Calculated properties

compound	space group	theory	remark	formation energy from the elements [eV atom⁻¹]	lab value
B2 SmRh	-	BEEF-vdW	doubtful: it includes the strain energy of another functional's geometry	-0.37	-
Co4 Ir6 Mo1 Ru1	#2	SevenNet-0 (machine-learned potential)	-	0.00	-
SrZrO3	C2/c	optB86b-vdW	doubtful: it includes the strain energy of another functional's geometry	-3.44	SrZrO3 (Pnma): formation enthalpy -422.6 kcal/mol (298 K)
In$_2$Sb$_2$TeS$_5$	Cm, No. 8	HSE06+D3(BJ)	-	-0.46	-
Fr$_2$ScInCl$_6$	Fm-3m, No. 225	r2SCAN	-	-2.11	-
Ti3Sn	Cmcm	PBEsol	-	-0.36	-
BaAu$_2$BiSb	P4/nmm, No. 129	PBEsol	-	-0.61	-
MoSi$_3$C$_4$	Cm, No. 8	MS-PBEl	doubtful: it includes the strain energy of another functional's geometry	0.17	-
PtSSe	C2/m	r2SCAN	doubtful: it includes the strain energy of another functional's geometry	-0.45	-
Ag5AuGe2	Amm2	PBEsol	-	0.05	-
CaBi	P6$_3$/mmc, No. 194	MACE-MPA-0 (machine-learned potential)	-	-0.79	-
Cs$_4$KH$_5$	R-3m, No. 166	HSE06	-	-0.18	-